Calculated properties

rev-vdW-DF2 run on (NH2 + H)/Si(100)-(2×1) with one pair on every dimer and all pairs oriented alike along the row, band of the bend of NH bonded to Mo and Si (the lower in wavenumber of 2 such; one mode per cell) at the reacting site after the step N-H* + MoO2Cl2 → N-MoO2Cl* + HCl, 1.2 nm² cell (remark: the product may have lower forms) finished: wave number (harmonic) = 746 cm^-1
r²SCAN+rVV10 run on amorphous SiO2 surface model (OH coverage = 4.1 nm⁻²), band of the torsion of OH bonded to Si (mixed with the symmetric N-C stretch of CH3 bonded to N; the higher in wavenumber of 2 such; one mode per cell) at the reacting site after the step O-H* + SiMe2(NMe2)2 → O-SiMe(NMe2)2* + CH4, 1.5 nm² cell (remark: such values missed their lab check in r2SCAN+rVV10; one small patch, and a learned potential made the glass; the product may have lower forms) finished: wave number (harmonic) = 906 cm^-1
RPBE at r²SCAN's lattice run on beta-Si3N4 (P63/m), B_Si–C_Si, charge +1, Cs symmetry, local vibrational mode: the 2nd highest of 4 found about its light atoms (remark: further local modes may be missing) finished: wave number within the harmonic approximation = 1220 cm^-1